Computed values

Formula  System  Theory  Remark  Log10 of the rate constant of the reaction from the adsorbed state in s⁻¹ (250 °C)
a-Al2O3 with an OH site density of 7.2 sites/nm²  reaction SiMe2Cl2 → SiMe2Cl* + Cl* (with one of the surface's OH pulled off it and onto the Si in the product's settled form, so that the unit has no bond to the surface; SiMe2Cl2 = dichlorodimethylsilane), 1.11 nm² cell, gas at 10 Pa  transition-state theory on HSE06-D3(BJ)//r²SCAN+rVV10  r2SCAN+rVV10 missed its lab check on sticking probabilities; a lower path may exist; one patch of a glass that a learned potential made; the slab has a lower form; with estimated vibrations  1.6
amorphous HfO2 with 6.7 OH per nm²  reaction O-H* + CoCp(CO)2 → O-Co(CO)2* + CpH (CoCp(CO)2 = dicarbonyl(cyclopentadienyl)cobalt), 1.19 nm² cell, gas at 10 Pa  transition-state theory on HSE06-D3(BJ)//r²SCAN+rVV10  r2SCAN+rVV10 missed its lab check on sticking probabilities; one patch of a glass that a learned potential made; other bonds change too; the saddle may be that of another motion; with estimated vibrations  -6.9
bare W(110)  reaction [C4H9S]* + LaCp3 → C5H5* + [C4H9S]La(C5H5)2 (LaCp3 = tris(cyclopentadienyl)lanthanum) at a full inhibitor layer of butanethiol (bound by BuSH → C4H9S* + ½ H2; 6.1 per nm²), less one molecule per cell,, 1.48 nm² cell, gas at 10 Pa  transition-state theory on optB88-vdW//r²SCAN+rVV10  not checked against measurements; from a constrained structure, not a true saddle; the reference layer relaxed to a lower form; with estimated vibrations  -35.2
Ru(0001) (clean surface)  reaction Si(OH)(OtBu)3 → Si(OH)(OtBu)2* + OtBu* (Si(OH)(OtBu)3 = tris(tert-butoxy)(hydroxy)silane) at a full inhibitor layer of aniline (bound by aniline → C6H6N* + ½ H2; 1.9 per nm²), 1.57 nm² cell, gas at 10 Pa  transition-state theory on optB88-vdW//r²SCAN+rVV10  not checked against measurements; from a constrained structure, not a true saddle; the inhibitors move aside, over an unknown barrier; with estimated vibrations  -23.4